O-deficient site (V_O) with added S close to the a-ZrO2/a-Al2O3 interface, a-Al2O3 side of interface 1, d = 0.1 Å | HISS (remark: one site in one model; a metastable level in HSE06; the defect moves or rebonds away from this site; includes a wider rearrangement of the stack; an unsure charge correction; the same calculation in HSE06 missed its lab check) | (+5/+4) charge transition level above the VBM of amorphous ZrO2 1.78 eV
SiO2 on 4H-SiC(1-100), C atom (bonded to 4 Si at 1.85 to 2.14 Å; 3.0 Å from the defect's centre; 3.8 Å into the 4H-SiC from the interface) at a C vacancy (charge -2; 5.6 Å into the 4H-SiC from the interface) in a stack | PBEsol ΔSCF on HSE06 geometries (remark: atoms' shifts narrowly missed their lab check; one small model of the interface) | C 1s CLS vs. the same atom with the defect absent -1.33 eV | initial-state term of ΔEB(C 1s) relative to the same atom in the defect-free model -1.13 eV | contribution of final-state screening to the carbon 1s XPS shift compared with the same atom without the defect -0.20 eV
a bilayer of GaSe-type GaInSe2 (Se-In-Ga-Se from the bottom) on GaSe-type GaInSe2 (Se-Ga-In-Se from the bottom) in AbbA AccA stacking, sites lettered from the bottom, anions in capitals | r2SCAN+rVV10 (remark: not checked against measurements) | energy referenced to the AbbA BaaB stacking configuration 71.98 meV per unit cell | d_int (distance between the layers' facing atomic planes) 3.847 Å
hydroxylated monoclinic HfO2(001), with 7.6 bridging OH per nm², Cl atom (bonded to Hf of the surface; accepting an H bond from O) of reacted HCl (split into Cl (on Hf) and H (on O)), coverage 0.95 per nm² | HSE06 ΔSCF on r2SCAN+rVV10 geometries (remark: its lab check passed, but had no case like this; other products may be lower) | BE(Cl 2p3/2) relative to E_vac of the surface prior to adsorption (single-line experimental calibration) 203.13 eV
bare Ni(111) substrate, ordered monolayer of the amine C12H27N (R-NH2 → RNH2*, R = dodecyl), grafting density 5.5 molecules/nm², 2 per simulation cell | rev-vdW-DF2 | number of gauche defects in the tails 0 per cell | average number of bonds to the surface 1 per molecule | average length of the bonds between the molecule's nitrogen and surface nickel 2.05 Å
α-cristobalite SiO2(101) with 4.9 single silanols per nm², gain peak (mostly the O-H stretch of OH bonded to Hf) in the infrared difference spectrum (after less before, reacting groups only, field normal to the surface, 20 cm-1 line width) of the step Hf-O-H* + TiCl4 → Hf-O-TiCl3* + HCl (earlier: HfCl4 binds at O-H and loses Cl as HCl, then H2O replaces the grafted group's Cl with OH, releasing HCl (three times)), 1.6 nm² cell | r2SCAN+rVV10 (remark: such values missed their lab check in r2SCAN+rVV10; the product may have lower forms) | ω_harm 3860 cm⁻¹
O at the Σ9 symmetric tilt GB in bcc W with boundary plane (221) and tilt axis [1-10], solute coverage 1.11 atoms/nm² | RPBE (remark: the same calculation in r2SCAN missed its lab check) | E_seg at the most stable site (reference: most stable site in bulk W, negative = bound) -3.28 eV
carbon on the oxygen site with added hydrogen near the interface of a-Al2O3 on a-InGaZnO4, a-InGaZnO4 side of interface 2, d = 3.5 Å | HISS (remark: one site in one model; shallow levels aren't counted; the passivant doesn't stay bonded at the defect; includes a wider rearrangement of the stack) | energetically favored charge state with the Fermi level at the top of the valence band of amorphous InGaZnO4 7 e | thermodynamically stable charge state for EF at the a-InGaZnO4 CBM 1 e
lone Hf adatom on stepped Cu(111) at the B step (triangular microfacet) | RPBE (remark: the same calculation in r2SCAN+rVV10 missed its lab check on metal adatoms; the adatom is metastable, as it's lower once it enters or rearranges the surface) | ΔE_ads at the bottom of the step, from the free atom (negative for exothermic adsorption) -4.760 eV
a-ZnSnO3, reaction Zn-O + H2 → Zn-H + H-O of one molecule with one Zn-O bond, single site picked for low TS energy, d(Zn–O) = 2 Å, attacked Zn coordination 4 O, leaving O coordination 1 Zn + 2 Sn, angles to the bond at that O = 102°, 117° | transition-state theory on r2SCAN+rVV10 (remark: not checked against measurements; a learned potential made the glass; other bonds change too; the search is unsure in glasses with a metal; reducing the cations instead may be far more favourable; no tunnelling or back reaction) | log₁₀ k (k in s⁻¹, from the reactant complex, 400 °C) 11.5 | log10 of the reaction rate per bond in s⁻¹ at 400 °C, in equilibrium with the gas at 1 bar 0.2 | log₁₀ k (k in s⁻¹, from the reactant complex, 900 °C) 12.2 | log10 of the reaction rate per bond in s⁻¹ at 900 °C, in equilibrium with the gas at 1 bar 2.9
bare AlN(10-10) surface, ordered monolayer of the phosphonic acid C12H11O3P (R-PO(OH)2 → RPO3H* + H*, R = biphenyl-4-yl, H* on a surface anion) | r2SCAN+rVV10 on rev-vdW-DF2 geometries (remark: not checked against measurements; a small difference, which magnifies errors; at one density or more, protons moved, so the layer isn't quite the equation's product) | incremental reaction energy per added molecule (2.59 → 3.24 nm⁻², negative if exothermic) -8.5 eV
Lu2Ni2Al (Immm), (010) top surface, current in that plane and perpendicular to [100], single crystal with fully diffuse surfaces | r2SCAN + a Boltzmann size-effect model (remark: not checked against measurements; its bulk resistivity comes from a calculation that missed its lab check) | ρ(295 K) of a square wire, w = h = 5 nm 43.8 μΩ·cm | ρ(295 K) of a square wire, w = h = 10 nm 32.7 μΩ·cm | ρ(295 K) of a square wire, w = h = 20 nm 27.2 μΩ·cm
zinc-blende GaP (F-43m), Cd on Ga's site next to a vacancy of P, charge 0, atom: Ga with 3 P at 2.36 to 2.37 Å and 1 Cd at 3.12 Å, 2.3 Å from the defect | PBEsol ΔSCF on r2SCAN geometries (remark: such values missed their lab check, which had only other elements; one k-point can split like atoms by about 0.3 eV; less sure, as charge may have moved towards the hole) | Ga 2p core-level shift (CLS) referenced to the ideal bulk crystal 0.01 eV
β-Si3N4(0001) terminated with 6.0 NH2 and 6.0 NH groups per nm², reaction N-H* + As(NMe2)3 → N-As(NMe2)2* + HNMe2 (first ligand exchange), simulation box cross-sectional area: 1.50 nm2 | HSE06-D3(BJ)//r2SCAN+rVV10 | theoretical gap between the highest occupied and lowest unoccupied levels of the unreacted thin slab (surface states included) 4.14 eV | energy of the slab's highest occupied state with respect to vacuum prior to reaction -4.87 eV | lowest unoccupied eigenvalue of the slab prior to the step (E_vac = 0) -0.73 eV | theoretical HOMO–LUMO gap of the thin slab at the TS (including surface states) 3.76 eV | theoretical E_LUMO − E_HOMO of the thin slab after the step (surface states counted, any volatile product removed) 4.17 eV | vacuum-referenced highest occupied level of the reacted slab once any volatile product has desorbed -5.03 eV
hexagonal BN, vacancy–O complex (VB–ON), at the measured lattice, charge -2, C2 symmetry, atom: the defect's O, with 2 B as neighbours | RPBE | largest wavenumber from the one-atom partial Hessian (rest of the lattice frozen) 954 cm⁻¹
O2Ru (P42/mnm), migration of the P interstitial | PBEsol on rescaled r2SCAN geometries (remark: not checked against measurements; run without spin, though r2SCAN would give the crystal moments; a lower path may have been missed) | migration barrier for 3D diffusion without ZPE correction 1.87 eV | migration energy Em for three-dimensional diffusion including r2SCAN ZPE 1.83 eV
a-In-Ga-O (cation ratio In:Ga = 2:1), O atom (bonded to 2 In and 1 Ga; 3.68 Å from the defect) at an O vacancy holding two H (charge +2; as one H on metal and a hydroxyl; the missing O was bonded to 2 In and 1 Ga; nearest metals Ga at 1.9 Å, In at 2.2 Å, In at 2.2 Å, In at 3.4 Å and In at 3.7 Å) | r2SCAN (remark: not checked against measurements; a learned potential made the glass; without the cell's charged background, about 0.2 eV higher per unit of positive charge; with the core hole its sign may differ) | initial-state O 1s core-level binding energy shift relative to the O average in the defect-free film -0.26 eV | initial-state contribution to the O 1s binding energy shift, referenced to the same atom with no defect present 0.22 eV
amorphous In-Zn oxide (In:Zn = 1:1), Zn atom (neighbours O at 1.89, 1.93, 1.99 and 2.07 Å; nearest metal Zn at 2.82 Å; 2.58 Å from the defect) at interstitial H (charge +1; as a hydroxyl; nearest metals Zn at 2.3 Å, Zn at 2.3 Å, Zn at 2.6 Å, Zn at 2.9 Å and In at 3.0 Å) | LAK on r2SCAN geometries (remark: such values missed their lab check; a learned potential made the glass) | ⁶⁷Zn NMR quadrupolar coupling parameter C_Q 23.3 MHz | electric-field-gradient (EFG) asymmetry η 0.85
gas-phase dissociative ionization e⁻ + AsPhCl2 → AsPhCl⁺ + Cl + 2 e⁻ | CCSD(T)//ωB97X-D3(BJ) (remark: not checked against measurements) | thermochemical threshold Eth(0 K) 10.72 eV
clean, adatom-reconstructed silicon(111)-2×2 surface, band of the symmetric B-H stretch of BH2 bonded to Si (one mode per cell) at the reacting site after the step BH3(g) → BH2* + H* (at an adatom and the nearest rest atom (bare Si and bare Si)), computational cell 1.5 nm² in area | r2SCAN+rVV10 (remark: not checked against measurements; the product may have lower forms) | infrared intensity per cell for polarization perpendicular to the surface 22 km/mol
near-interface V_O at the 4H-SiC(0001)/Al2O3 interface, 0.5 Å into the amorphous Al2O3 from interface 2, the C face, (000-1), of 4H-SiC against Al2O3, total charge +1, reaction: H in the O vacancy → the vacancy + H on a nearby anion | HSE06 (remark: one path at one site in one model; the reactants have a lower arrangement; the products have a lower arrangement; not checked against measurements) | reaction energy 1.84 eV
a-In-Zn-O (cation ratio In:Zn = 2:1), Zn atom (bonded to 4 O; 3.26 Å from the defect) at an O vacancy (charge +2; the missing O was bonded to 3 In; nearest metals In at 2.1 Å, In at 2.5 Å, In at 2.8 Å, Zn at 3.0 Å and Zn at 3.3 Å) | HSE06 on r2SCAN geometries (remark: such values missed their lab check; a learned potential made the glass; includes a lasting rearrangement of the glass) | ⁶⁷Zn NMR quadrupolar coupling parameter C_Q -10.7 MHz
oxidation by aqueous H2O2 of the Si–Si bond in silicon modeled as a SiF3–SiH2SiH3 cluster, 3 additional explicit water molecules, 1 M etchant, stepwise oxidation | LC-ωPBE-D3(BJ)/SMD//B3LYP-D4 (remark: this method missed its lab check) | free energy of activation ΔG_act (25 °C, max. rise from reactants or any prior minimum) 75.9 kJ mol⁻¹ | log10 of the Eyring rate constant per bond (s⁻¹) at 25 °C and 1 M etchant -0.5
cyclo[CCCHCHCHCH] adsorbed on Si-terminated Mo5Si3(110) | r2SCAN+rVV10//rev-vdW-DF2 (remark: the same calculation in rev-vdW-DF2 missed its lab check) | formation energy (reference species: CH4(g), H2(g)) 6.92 eV
8-formula-unit CaTiO3 perovskite supercell with 4 Bi substituted for Ca and 4 Sc for Ti, single quasirandom supercell relaxed to zero stress, Cc, pseudocubic axes ordered a ≤ b ≤ c | PBEsol (remark: not checked against measurements; the perovskite cell's tilts and polarity may come from its cation order) | mean interoctahedral B–X–B bond angle 151.4 degrees | maximum deviation of the cell angles from 90° 0.7 degrees
Si-O bond breaking by the H3PO4/H3O⁺ pair in the water-solvated Si(CH3)(OH)2-OSi(OH)3 cluster model of a low-dielectric-constant organosilicate, 3 extra explicit H2O, [preassociated etchant] = 1 M, associative mechanism | LC-ωPBE-D3(BJ)/SMD//B3LYP-D4 (remark: this method missed its lab check; the change with temperature is unreliable) | log10(k_Eyring/s⁻¹) per bond at 80 °C with 1 mol/L pre-associated etchant -0.6 | log10(k_Eyring/s⁻¹) per bond at 160 °C with 1 mol/L pre-associated etchant -0.1
AlCu3 (Pmmn), free-standing 0.45 nm thick (001) film, Al/Cu termination on both sides with the cut 0.77 Å above the next Cu layer, 4 atomic layers, axes chosen so that a is shorter than b | RPBE on rescaled r2SCAN geometries (remark: this method missed its lab check on elements' work functions) | work function 4.45 eV
N-covered Nb(110) at a coverage of 4.3 N atoms/nm², starting from the clean surface, reaction NH3(g) → N(surface) + 3/2 H2(g), periodic surface cell, 0.92 nm² in area | rev-vdW-DF2//r2SCAN+rVV10 (remark: r2SCAN+rVV10 missed its lab check) | mean energy change of the reaction on going from zero to this coverage -1.93 eV
N on O's site in amorphous Ga-Zn oxide (Ga:Zn = 5:1), at an O site originally bonded to Ga at 1.84 Å, Ga at 1.86 Å, Ga at 2.01 Å | HISS (remark: a learned potential made the glass; not checked against measurements, and a related check on crystals missed; a single hole may be bound too weakly; one site in one model; may include the glass's own relaxation) | (0/-) charge transition level below the CBM 1.45 eV | (0/-) charge transition level above the VBM 3.09 eV
HF attack on a Si(OH)2F-OSi(OH)3 cluster representing SiO2 with Si–O bond rupture in aqueous medium, explicit solvation by 2 further H2O, 1 mol dm⁻³ etchant, associative mechanism as an alternative to the lowest route found | r2SCAN-D4/SMD//B3LYP-D4 (remark: this method missed its lab check) | free energy of activation ΔG_act (25 °C, max. rise from reactants or any prior minimum) 32.3 kJ mol⁻¹
β-Ga2O3, O–In complex (O_i–In_Ga), charge -1, spin 1/2, on the Ga site with 6 O at a mean 2.00 Å, about C1 symmetry, nucleus: Ga with 5 O at 1.85 to 2.10 Å, 2.1 Å from the atom with the most spin, mean of 2 alike | DD-PBE0 on HSE06 geometries (remark: this charge is never the stable one; the isotropic part lacks core polarization) | Fermi contact term for ⁶⁹Ga -78.9 MHz | anisotropic part (A∥ − a_iso)/2 of the ⁶⁹Ga hyperfine interaction -1.67 MHz
Sn in place of one Ti atom 1.0 Å below the Si-terminated C49-TiSi2(021) surface, axes a < c < b, Sn relaxes off the site | RPBE on rescaled rev-vdW-DF2 geometries (remark: the same calculation in rev-vdW-DF2 missed its lab check on pure metals; the real surface would probably be partly covered by its own adatoms; metastable, as the impurity lies lower away from the site) | impurity formation energy E_form for Sn in place of Ti, relative to the elemental solids α-Sn and Ti 2.13 eV